Simulation summary

1. orthorhombic ScHf₂Ni₄Ge₂Si₂ [Immm, #71]: r2SCAN nearest neighbours (Ni–Si) 2.34 Å, nearest neighbours (Ni–Ge) 2.41 Å, nearest neighbours (Sc–Ge) 2.72 Å, nearest neighbours (Hf–Ni) 2.74 Å
2. monoclinic Ni₂Pd₄Cu₃ [C2/m, #12]: r2SCAN nearest neighbours (Ni–Ni) 2.44 Å, nearest neighbours (Ni–Pd) 2.57 Å, nearest neighbours (Pd–Cu) 2.58 Å
3. rhombohedral Sc₃MgNi₄ [R3̄m, #166]: r2SCAN nearest neighbours (Sc–Ni) 2.64 Å, nearest neighbours (Mg–Ni) 2.72 Å
4. FeNi3As2 [P-1]: r2SCAN nearest neighbours (Ni–As) 2.31 Å, nearest neighbours (Fe–Fe) 2.38 Å